DFT results

[HSE12s] Sc-Co-Ga compound Sc3Co2Ga in P4/mmm: density of states within about 0.4 eV of the Fermi level = 0.410 states/eV per atom, spin polarisation near the Fermi level = 11.72 %, largest spin moment on one atom = 1.803 μB
[r2SCAN+D3(BJ)] Th2S2SeH2 in R-3m, sheet, 1 layer: height between the outermost atoms = 7.279 Å, lattice constant a = 4.018 Å